DFT results

We ran ωB97X-D3(BJ) on gaseous RhMeCl⁻ (triplet, anion of: chloro(methyl)rhodium) and found that its internuclear separation R(Rh–C) is 2.105 Å, its internuclear separation R(Rh–Cl) is 2.376 Å and its C–Rh–Cl interatomic angle is 170 deg.
We ran r2SCAN on Y on Mo's site at the top of the slip by 1/2[11-1] on (112) in Mo in Im-3m and found that its Bader charge on Y at the site closest to the fault plane is 1.31 e, its nearest-neighbour distance of Y at the site closest to the fault plane is 2.818 Å, its net atomic charge of Y from Bader analysis, far from the fault is 1.23 e, its Y nearest-neighbour distance far from the fault plane is 2.805 Å and its relaxation volume far from the fault is 7.6 Å³.
When C_Si at the (0001) stacking fault in TaSi2 in P6222 (fault vector 1/6[2-1-10]) is calculated with r2SCAN, the Bader charge on C at the site closest to the fault plane is -1.61 e, the nearest-neighbour distance of C at the site closest to the fault plane is 2.071 Å, the net atomic charge of C from Bader analysis, far from the fault is -1.21 e, the C nearest-neighbour distance far from the fault plane is 2.386 Å and the relaxation volume far from the fault is -6.4 Å³.
We ran r²SCAN ΔSCF on r²SCAN+rVV10 geometries on a C atom (bonded to 3 H and C; C-C 1.52 Å) of intact adsorbed SiMe3(NEt2) on (0001) face of ruthenium with 25% of its hcp hollows filled by oxygen in a 2×2 superstructure (surface coverage 0.99 nm⁻²) (remark: its lab check passed, but had no case like this; the hole is probably overscreened in this small cell) and found that its Fermi-referenced C 1s XPS binding energy calibrated to a single measured peak is 284.97 eV.
When the splitting of cyclo[CH2CH2CH2CH2CHCH] into cyclo[CH2CH2CH2CHCHCH] and atomic hydrogen on silicon-terminated tetragonal MoSi2(112) (all species adsorbed) is calculated with optB88-vdW//rev-vdW-DF2 (remark: not checked against measurements), the energy change of the surface reaction, each species adsorbed on its own is -0.17 eV.
We ran rev-vdW-DF2 on N(ads) on the Rh (111) facet (adsorbate density 10.6 N nm⁻² (6/cell), lowest-energy position of the weakest-bound atom, remaining adsorbates on the surface) (remark: metastable, as a structure with two adatoms bonded lies lower) and found that its maximal host-lattice displacement u_max produced jointly by all N atoms in the cell is 0.27 Å and its energy cost of the host-lattice distortion caused by all N atoms in the cell together is 1.03 eV.
We ran ωB97M-V//r²SCAN+rVV10 with a CCSD(T) cluster correction on the reaction H2(g) + Cl* → H* + HCl(g) (exchange with a surface group; the two bonds swap partners) at a surface Si atom that is rebonded to a step on Cl-terminated Si(001)-(2×1) stepped surface whose SB step edges are rebonded (lateral cell area of 4.73 nm²) (remark: not checked against measurements; includes a rearrangement after desorption) and found that its maximum uphill energy along the full pathway through desorption, from any state to any later one is 2.19 eV.
We ran B3LYP-D4/C-PCM with no outer waters on aqueous [Cu(C2H2N3)(H2O)] (linear, singlet, ligand bound by 1 ring N; ligand, in any protonation state: 1,2,3-triazole) and found that its copper–ring nitrogen bond length is 1.868 Å and its Cu–OH2 bond length is 1.921 Å.